BiSbS<sub>3</sub> (space group No. 71), at p = 2 GPa | r2SCAN+D3(BJ) (remark: doubtful) | electronic density of states near the Fermi level (within about 0.2 eV): 0.299 states/eV per atom